crystal & theory & remark & decadic logarithm of the forward rate coefficient in s⁻¹ at 200 °C & decadic logarithm of the forward rate coefficient in s⁻¹ at 300 °C & decadic logarithm of the forward rate coefficient in s⁻¹ at 400 °C & log10 of the site-normalized backward rate constant in s⁻¹ at unit coverages, 300 °C \\
\hline
surface reaction CHCO_ads → CH_ads + CO_ads over Mo(321) & harmonic transition-state theory on rev-vdW-DF2 & this method missed its lab check on barriers; the saddle has no imaginary mode on a rigid slab & 4.7 & 6.3 & 7.3 & 4.4 \\